formula & system & theory & remark & mean energy of the lowest Ta d resonance in the majority spin channel of the conduction band relative to the VBM [eV] & lower edge of the lowest majority-spin Ta d band in the conduction band relative to the VBM [eV] & top of the lowest majority-spin Ta d level in the conduction band above the valence band edge [eV] & electron filling of the lowest-lying majority-spin tantalum d level within the conduction band [%] & Ta weight of the lowest majority-spin Ta d level in the conduction band [%] \\
\hline
InGaZnO4 (R3m) with Ta on 11.1% of the Zn sites (1.4×10²¹ cm⁻³) & crystal with Ga and Zn in separate layers, periodic array of neutral dopants, at the undoped r2SCAN lattice, site symmetry m, no spin-orbit coupling & TASK on r²SCAN geometries & not checked against measurements; another form is close in energy, and other methods may prefer it & 3.69 & 3.67 & 3.70 & 100 & 74 \\
α-Ga$_{2}$O$_{3}$ (R-3c) with Ta/(Ta+Ga) = 6.25% (2.6×10²¹ cm⁻³) & periodically doped with neutral impurities, r2SCAN cell parameters from before doping, excluding SOC & LAK on r²SCAN geometries & not checked against measurements; dopant states pin the Fermi level, so the carrier count is an estimate & 4.76 & 4.67 & 4.84 & 87 & 76 \\